Task: estimate the r²SCAN-D4//rev-vdW-DF2 result for solid Al(C9H18NO)(C7H13N)H2 (C9H18NO has SMILES CC1(C)CCCC(C)(C)N1[O-], C7H13N has SMILES C1CN2CCC1CC2) (crystal of discrete molecules packed in P21/m, 2 f.u. in the primitive cell) (remark: the same calculation in rev-vdW-DF2 missed its lab check on differences between like compounds).
Answer: electronic sublimation energy (no vibrational corrections) 115.5 kJ mol⁻¹, sublimation enthalpy at 298 K from the static energy with a −2RT correction 110.6 kJ mol⁻¹ and D4 London dispersion contribution to the sublimation energy (no vibrations) 72.1 kJ mol⁻¹

Q: What does transition-state theory on rev-vdW-DF2//r²SCAN+rVV10 give for triethylaluminium adsorbed on a full inhibitor layer of aniline (bound by aniline → C6H6N* + ½ H2; 1.9 per nm²), less one molecule per cell, on bare Ru(0001) (1.57 nm² cell, gas at 10 Pa) (remark: not checked against measurements; with estimated vibrations)?
A: The log10 of the equilibrium site occupancy (fraction of sites) by the intact molecule at 250 °C, neglecting reactions is 0.0.

Q: What does r²SCAN ΔSCF on r²SCAN+rVV10 geometries give for a C atom (bonded to H and 2 O) of intact adsorbed HCOOH on amorphous InGaZnO$_{4}$ with a surface OH density of 6.9 nm⁻² (θ = 0.86 nm⁻²) (remark: not checked against measurements; one small patch, and a learned potential made the glass; the surface is metastable, as it has a lower form)?
A: The initial-state part of the C 1s shift (relative to C bonded to H and 2 O in gaseous HCOOH) is 0.44 eV.

Task: estimate the ωB97X-D3(BJ) result for gaseous SeF3 (name: selenium trifluoride).
Answer: Hirshfeld atomic charge of Se 0.58 e, min. signed Hirshfeld charge on one F atom -0.23 e, maximum Hirshfeld partial charge among the F atoms -0.12 e, Hirshfeld spin on Se 0.72, lowest Hirshfeld spin population among the fluorine atoms 0.07 and highest Hirshfeld atomic spin density on any F atom 0.11

Q: What does r²SCAN give for near-interfacial V_N (O added) in Si$_{3}$N$_{4}$/Si(001) (0.1 Å from interface 1 on the Si side) (remark: one site in one model; shallow levels aren't counted)?
A: The equilibrium trap charge state with E$_{F}$ at E$_{v}$ of Si is 1 e and the charge state of lowest formation energy at the Si conduction band minimum is 0.00 e.

Task: estimate the HSE06 on r²SCAN+rVV10 geometries result for Al–Sc co-doped polar o-phase HfO$_{2}$ (Pca2_1) with Al on 6.25% and Sc on 6.25% of cation sites, compensated by vacancies on 3.12% of O sites (fully relaxed, single Hf$_{28}$Al$_{2}$Sc$_{2}$O$_{62}$ SQS) (remark: not checked against measurements).
Answer: calculated bandgap energy (counting any defect levels) 5.74 eV

Task: estimate the r²SCAN+rVV10 on rev-vdW-DF2 geometries result for an ordered monolayer of the aminosilane C8H21NSi (O-H* + R-SiMe2(NMe2) → O-SiMe2R* + HNMe2, R = butyl) on hydroxylated α-Al$_{2}$O$_{3}$(0001) (15.3 bridging OH/nm²) (remark: this kind of calculation missed its lab check).
Answer: surface density that minimises the energy per adsorbed molecule (2.04, 2.56 and 3.41 compared) 2.56 molecules/nm²

Q: What does r²SCAN+rVV10 give for the SiCl$_{2}$/Si(100) adsorption system, bare p(2×2) substrate with buckled dimers (coverage 0.85 per nm², reacted: split into SiCl (on Si) and Cl (on Si), 1 Si-Cl bond opened) (remark: this method missed its lab check; other products may be lower)?
A: The adsorption energy of the reacted state relative to the gas-phase molecule (negative if exothermic) is -3.06 eV.

Q: What does r²SCAN give for interstitial H in amorphous In-Ga-Zn oxide (In:Ga:Zn = 2:1:2) (mean over O sites bonded to 1 Ga + 2 Zn) (remark: a learned potential made the glass; not checked against measurements)?
A: The relative site energy versus the average O site (q = +1) is -0.13 eV.

Q: What does optB88-vdW//rev-vdW-DF2 give for the reaction MoO2(acac)2* + O* → MoO2(CH3C(O)CHC(CH2)O)(acac)* + OH* on Mo(111) (acac: acetylacetonate) (remark: this method puts whole depositions too far uphill)?
A: The Δ$_{r}$E for separately adsorbed species is -0.59 eV.

Q: What does rev-vdW-DF2 give for the band of the O-H stretch of OH bonded to Hf and Si (one mode per cell) at the reacting site after the step Hf-O-H* + SiH3(NiPr2) → Hf-O-SiH3* + HNiPr2 (earlier: HfCl4 binds at O-H and loses Cl as HCl, then H2O replaces the grafted group's Cl with OH, releasing HCl (three times)) on (101) surface of α-cristobalite SiO$_{2}$ with 4.9 Q³ silanols/nm² (supercell cross-section 1.6 nm²) (remark: the product may have lower forms)?
A: The mean length of the bonds involved in the stretch is 0.979 Å.

Q: What does optB88-vdW//rev-vdW-DF2 give for the splitting of molecularly adsorbed O$_{2}$ into 2 O adatoms on the Si-terminated IrSi(011) facet (axes ordered b < a < c) (remark: not checked against measurements)?
A: The Δ$_{r}$E for separately adsorbed species is -2.27 eV.